Computed values

crystal	space group	functional	remark	result
Sr₂InN	Cmcm	rev-vdW-DF2	-	calculated band-gap energy 0.00 eV
B2 ScCu	-	PBEsol	-	Allen–Dynes logarithmic average frequency 10.2 meV; clean-limit London penetration depth 45 nm; coherence length ξ of the defect-free superconductor 1174 nm; λ⟨ω²⟩ 109 meV²
TaMoRe₂	Fm-3m	r²SCAN	-	net magnetic moment μ 0.00 μB per atom
sodium bismuth fluoride	P4/mmm	PBE	-	ε_s 46.5
Ba₄Ag₃	I-43d	PBEsol, at 300 K with vibrations	-	PBEsol volume at 300 K including vibrational effects 37.59 Å^3/atom
Sr₂ZrTiO₆	P4/mmm	r²SCAN	-	formation energy per atom -3.47 eV atom⁻¹
Li2Zn3Si	P63/mmc	PBE	-	density 4.23 g/cm^3; decomposition energy (negative if stable) 44 meV atom⁻¹; cohesive energy E_c 2.01 eV atom⁻¹; density of states at the Fermi energy 0.22 per eV per atom
LiCuSn	F-43m	r²SCAN	-	net magnetic moment μ 0.00 μB per atom
Lu₄Nb₃O₁₂(AsO₄)	C2	r²SCAN	-	calculated band-gap energy 4.28 eV
KBi₂Po₂	R-3m	r²SCAN+rVV10, for the best-conducting or the mean polarisation	above a zero of ε1 at 1.90 eV that is too damped to count	lowest plasmon energy for the electric field along the most conductive direction or averaged over directions 12.10 eV
Tl₂Ba₂AgO₆	I4/mmm	r²SCAN, from the optical spectrum	-	ω_p,intra 2.49 eV
CsHgBO3	P213	a calculation of effective masses (r²SCAN on HSE06's structure, without spin-orbit coupling)	-	energy separation between the VBM and the opposite-spin valence band edge 0.00 eV